DFT results

compound	space group	method	remark	enthalpy of formation [eV atom⁻¹]
rhombohedral Cd$_{3}$BeSe$_{4}$	R3m	r²SCAN	-	-0.71
rhombohedral KPt$_{2}$Se$_{3}$	R$\bar{3}$m	PBEsol	-	-0.62
triclinic silver(II) hexafluoroantimonate	P$\bar{1}$	LDA	doubtful: it includes the strain energy of another functional's geometry	-2.20
cubic Pt$_{6}$Zn$_{2}$N	Fm$\bar{3}$m	r²SCAN	-	0.02
cubic LiBa$_{2}$NbO$_{6}$	Fm$\bar{3}$m	SOGGA	doubtful: a missing or small moment may come from starting with too little spin, or none	-2.38
ZrVP	P-62m	MACE-MPA-0 (machine-learned potential)	-	-1.07
triclinic Hg$_{6}$S$_{2}$Te$_{3}$Se	P1	optB86b-vdW	doubtful: it includes the strain energy of another functional's geometry	-0.11
MoRh3Zn2	P4/mmm	LDA	doubtful: it includes the strain energy of another functional's geometry	-0.33
rhombohedral Na$_{2}$LiInBr$_{6}$	R3	vdW-DF-cx	doubtful: it includes the strain energy of another functional's geometry	-1.49
tetragonal Nb$_{2}$Pd	P4/nmm	vdW-DF-cx	-	-0.23
tetragonal Hf$_{3}$Ru$_{2}$Cu	P4/mmm	SevenNet-l3i5 (machine-learned potential)	-	-0.58
cubic NbRh$_{7}$	Fm$\bar{3}$m	OFR2	-	-0.25